DFT results

Within r2SCAN, zirconium silicate (space group P21/c) is found to have an electron band mass of 1.03 m₀.